DFT results

With r2SCAN, we obtain for Ba5Rh2Ag (space group #140) an electric field gradient (EFG) Vzz at rhodium nuclei of -4.30 ×10²¹ V/m², a ηQ(Rh) of 0.46, an electric field gradient (EFG) Vzz at silver nuclei of -3.13 ×10²¹ V/m² and a ηQ(Ag) of 0.00.
Calculations on LaNi4In (space group #65) with r2SCAN yield an In quadrupolar coupling constant CQ (absolute value) of 231 MHz and a highest zero-field quadrupole resonance frequency of the In nuclei of 38.4 MHz.